compound  system  method  remark  molecular E_ads, negative for exothermic adsorption [eV]
bare Ru(0001)  H2 adsorbed on a full inhibitor layer of 1,3-dimethylimidazol-2-ylidene (bound by IMe → C5H7N2* + ½ H2; 3.8 per nm²), 1.57 nm² cell  r²SCAN+rVV10  this method missed its lab check on layers' densities and losses  -0.06
clean Mo(110) surface  AlCl3 adsorbed on a full inhibitor layer of aniline (bound by aniline → C6H6N* + ½ H2; 2.6 per nm²), less one molecule per cell,, 1.54 nm² surface unit cell  rev-vdW-DF2//r²SCAN+rVV10  not checked against measurements  -3.04
clean W(110) surface  tetrakis(dimethylamido)molybdenum adsorbed on a full inhibitor layer of butanethiol (bound by BuSH → C4H9S* + ½ H2; 6.1 per nm²), less one molecule per cell,, 1.48 nm² surface unit cell  r²SCAN+rVV10  not checked against measurements; the reference layer relaxed to a lower form  -0.57
bare TiN(100)  bis(ethylcyclopentadienyl)ruthenium adsorbed on a full inhibitor layer of butylsilane (bound by SiH3(nBu) → SiC4H11* + ½ H2; 5.6 per nm²), less one molecule per cell,, 1.78 nm² cell  optB88-vdW//r²SCAN+rVV10  not checked against measurements  -0.84
OH-covered m-HfO₂(1̄11) (terminal hydroxyls: 2.3 nm⁻², bridging hydroxyls: 2.3 nm⁻²)  tetrakis(dimethylamido)hafnium adsorbed on a full inhibitor layer of (dimethylamino)trimethylsilane (bound by SiMe3(NMe2) + H* → SiC3H9* + C2H7N; 3.1 per nm²), 1.31 nm² surface unit cell  r²SCAN+rVV10  not checked against measurements  -0.66
methylated amorphous SiO2 (a model of SiOCH), with 2.8 Si-CH3 and 1.4 OH per nm², carrying the product of O-H* + CoCp(CO)2 → O-Co(CO)2* + CpH  H2 adsorbed, 1.45 nm² surface unit cell  r²SCAN+rVV10  not checked against measurements; a structure isn't fully relaxed; one patch of a glass that a learned potential made; the slab may have a lower form  -0.22
amorphous Al2O3 with 7.2 OH per nm²  WOCl4 adsorbed on a full inhibitor layer of aniline (bound by aniline + OH* → C6H6N* + H2O; 4.5 per nm²), 1.11 nm² cell  r²SCAN+rVV10  not checked against measurements; one patch of a glass that a learned potential made; the slab has a lower form  -0.52
Si(100)-(2×1), with one H on each dimer atom, carrying the product of Si-H* + MoCp2H2 → Si-MoH2(C5H5)* + CpH  H2 adsorbed, 1.18 nm² surface unit cell  r²SCAN+rVV10  not checked against measurements; the precursor's own reaction is doubtful  -0.03
distorted bare cubic TaN(100) surface  pentakis(dimethylamido)tantalum adsorbed on a full inhibitor layer of bis(dimethylamino)dimethylsilane (bound by SiMe2(NMe2)2 → SiC4H12N* + C2H6N*; 1.3 per nm²), 1.54 nm² surface unit cell  rev-vdW-DF2//r²SCAN+rVV10  not checked against measurements; its electronic state is in doubt; the ideal slab's distortion is peculiar to this cell  -0.76
hydroxylated rutile SnO₂(110) with terminal and bridging OH at 4.7 and 4.7 per nm² respectively  tetrakis(dimethylamido)hafnium adsorbed on a full inhibitor layer of (dimethylamino)trimethylsilane (bound by SiMe3(NMe2) + H* → SiC3H9* + C2H7N; 2.3 per nm²), less one molecule per cell,, 1.29 nm² surface unit cell  HSE06-D3(BJ)//r²SCAN+rVV10  not checked against measurements; sensitive to the slab's thickness  -1.14
hydroxylated (0001) face of hexagonal wurtzite ZnO with OH in bridging positions at 5.6 groups per nm²  HfCl4 adsorbed on a full inhibitor layer of aniline (bound by aniline + OH* → C6H6N* + H2O; 4.9 per nm²), less one molecule per cell,, 1.44 nm² surface unit cell  optB88-vdW//r²SCAN+rVV10  not checked against measurements; the polar slab has an unscreened field  -0.72
bare NiAl(110)  bis(ethylcyclopentadienyl)ruthenium adsorbed, 0.92 nm² cell  rev-vdW-DF2//r²SCAN+rVV10  not checked against measurements; crowded by its periodic images  -0.86
bare Co(0001)  dicarbonyl(cyclopentadienyl)cobalt adsorbed, 0.84 nm² cell  optB88-vdW//r²SCAN+rVV10  not checked against measurements  -2.44
clean Cu(111) surface  (cyclopentadienyl)trimethoxohafnium adsorbed on a full inhibitor layer of acetylacetone (enol) (bound by Hacac → C5H7O2* + ½ H2; 2.7 per nm²), 1.48 nm² surface unit cell  optB88-vdW//r²SCAN+rVV10  not checked against measurements; the inhibitors move aside, over an unknown barrier  -0.82
native oxide of Co metal (wurtzite CoO(0001) model, 5.7 bridging OH groups per nm²)  (1-ethyl-1,4-cyclohexadiene)(ethylbenzene)ruthenium adsorbed, 1.40 nm² surface unit cell  rev-vdW-DF2//r²SCAN+rVV10  not checked against measurements; crowded by its periodic images; this method nearly closes the oxide's gap  -0.82
native oxide of molybdenum, modeled as amorphous MoO₃ with 4.1 OH per nm²  H2O adsorbed on a full inhibitor layer of bis(dimethylamino)dimethylsilane (bound by SiMe2(NMe2)2 + H* → SiC4H12N* + C2H7N; 2.0 per nm²), 1.46 nm² surface unit cell  rev-vdW-DF2//r²SCAN+rVV10  r2SCAN+rVV10 missed its lab check on layers' densities and losses; one patch of a glass that a learned potential made  -0.74